With DFT-PBEsol, we obtain for TiFeIrGa (110) (F-43m) (10.5 Å film) a work function Φ of 4.68 eV.

With PET-OMat-S (machine-learned potential), we obtain for HfZr₅Au₂N₂ (I4/mmm) an atomic volume of 17.6 A^3/atom.

Calculations on a neutral Cu vacancy in Cu2ZnAlTe4 (I-42m) (32-atom cell, from the pure elements) with MACE-MPA-0 (machine-learned potential) yield an energy of formation of 1.01 eV.

Calculations on CsThS₂F (P2₁/m) with PET-MAD-S 1.6 (machine-learned potential) yield a polycrystalline shear modulus in the Voigt-Reuss-Hill approximation of 10.77 GPa, a VRH-averaged elastic modulus E of 28.12 GPa, a Hill-averaged Poisson ratio of 0.305, a longitudinal sound velocity v_l (polycrystalline) of 2.874 km/s, a transverse sound velocity v_t of the polycrystalline aggregate of 1.521 km/s and a Debye temperature from elastic wave velocities of 159.5 K.